crystal  space group  theory  formation energy [eV atom⁻¹]
Mg2ZnCl6  No. 12  PBE+D3(BJ)  -1.7
CdInGaO4  No. 74  MACE-MPA-0+D3(BJ) (machine-learned potential)  -1.7